First-principles data

[PW91] KLaHf2O6 (space group Amm2) (remark: doubtful: it includes the strain energy of another functional's geometry): E_form = -3.28 eV atom⁻¹
[optB88-vdW] Zr2HfPb3Se9 (space group P3m1, trigonal) (remark: doubtful: it includes the strain energy of another functional's geometry): E_form = -0.87 eV atom⁻¹
[DFT-PBEsol] wurtzite MgS (space group P63mc), started as wurtzite: E_form = -1.42 eV atom⁻¹ [experimental value: MgS (Fm-3m): formation enthalpy -347 kJ/mol (298 K)]
[DFT-PBEsol] Mn6GaSnC2 (space group P4/mmm): E_form = -0.15 eV atom⁻¹
[DFT-PBE] WNbRh3Al7 (space group P312): E_form = -0.38 eV atom⁻¹
[DFT-PBEsol] Ba2CaMoO6 (space group Fm-3m): E_form = -2.80 eV atom⁻¹
[DFT-PBE] ordered Hg0.5Zn0.5Se0.5Te0.5 (space group R3m, rhombohedral): E_form = -0.34 eV atom⁻¹
[DFT-PBE] bismuth trioxide (space group Fdd2, orthorhombic) (remark: doubtful: it includes the strain energy of another functional's geometry): E_form = -1.09 eV atom⁻¹ [experimental value: Bi2O3 (monoclinic, P21/c): formation enthalpy -574 kJ/mol (298 K)]
[revPBE] Cu6S5Te (space group P3m1, trigonal): E_form = -0.04 eV atom⁻¹
[DFT-PBE] 6H-silicon carbide (remark: doubtful: it includes the strain energy of another functional's geometry): E_form = -0.27 eV atom⁻¹ [experimental value: formation enthalpy -65.2 kJ/mol (6H, 298 K)]
[SCAN] tungsten phosphide (space group P-6m2, hexagonal): E_form = -0.32 eV atom⁻¹
[DFT-PBEsol] MoCrO6 (space group P4/mbm, tetragonal): E_form = -1.63 eV atom⁻¹
[DFT (LDA)] ScSb3Se3Te3 (space group Cm, monoclinic) (remark: doubtful: it includes the strain energy of another functional's geometry): E_form = -0.43 eV atom⁻¹
[MACE-MPA-0 (machine-learned potential)] NiCoMnGe (space group F-43m, cubic): E_form = -0.23 eV atom⁻¹
[LAK] ordered Si0.5Ge2.5N4 (space group Pm, monoclinic) (remark: doubtful: it includes the strain energy of another functional's geometry): E_form = -0.33 eV atom⁻¹
[optB86b-vdW] PbV6Ge (space group P-6m2, hexagonal) (remark: doubtful: it includes the strain energy of another functional's geometry): E_form = 0.05 eV atom⁻¹
[DFT-PBE] ScBAlN3 (space group P3m1, trigonal): E_form = -0.56 eV atom⁻¹
[PET-OMat-S (machine-learned potential)] K2BiSbS4 (space group C2/m): E_form = -0.74 eV atom⁻¹
[PBE+D3(BJ)] ordered PbBr0.5I1.5 (space group P3m1, trigonal): E_form = -0.98 eV atom⁻¹
[DFT-PBE] HfSi3C2Ge2 (space group Pm, monoclinic): E_form = 0.01 eV atom⁻¹
[DFT-PBEsol] VTaSe5 (space group I4mm, tetragonal) (remark: doubtful: it includes the strain energy of another functional's geometry): E_form = -0.13 eV atom⁻¹
[DFT-PBEsol] In4PSb2As (space group Pm): E_form = -0.11 eV atom⁻¹
[DFT-PBE] HfCoNiSi2 (space group F222), F222 order: E_form = -0.73 eV atom⁻¹
[PET-OMat-S (machine-learned potential)] CoPt3Si8 (space group R-3m): E_form = -0.43 eV atom⁻¹